- anatase TiO2 with 1 Zr for Ti in 8 formula units, (101) film at +2% biaxial strain, space group P1, the ideal anatase cell's axes, single domain at 0 K and fixed strain: PBEsol (remark: the same calculation in r2SCAN+rVV10 missed its lab check; the cell is polar, so this may be a frozen ferroelectric's response) lowest principal static dielectric constant 30.0, intermediate principal static dielectric constant 66.1, static relative permittivity εr (maximum principal value) 103
- rutile TiO2 with 1 Ca for Ti and 1 O vacancy in 8 formula units, lowest arrangement found, stress-free, space group Cm, the ideal rutile cell's axes a ≤ b, single domain at 0 K and fixed strain: PBEsol (remark: the same calculation in r2SCAN+rVV10 missed its lab check; undoped rutile TiO2 comes out much too soft) lowest principal static dielectric constant 13.5, intermediate principal static dielectric constant 30.9, static relative permittivity εr (maximum principal value) 47.4
- CaHfO3 (perovskite), (110) film at -2% biaxial strain, space group Pnma, pseudocubic axes a ≤ b, single domain at 0 K and fixed strain: LDA (remark: not checked against measurements) lowest principal static dielectric constant 23.0, intermediate principal static dielectric constant 23.9, static relative permittivity εr (maximum principal value) 28.6
- (001)-oriented SrTiO3/BaTiO3 perovskite superlattice, 2 and 2 cation planes in turn, stress-free, space group Cm, pseudocubic axes a ≤ b, single domain at 0 K and fixed strain: PBEsol (remark: the same calculation in r2SCAN+rVV10 missed its lab check; functionals disagree over twofold along one direction; the cell is polar, so this may be a frozen ferroelectric's response; its symmetry isn't settled; omits the quantum motion that keeps real SrTiO3 non-polar) lowest principal static dielectric constant 58.5, intermediate principal static dielectric constant 116, static relative permittivity εr (maximum principal value) 142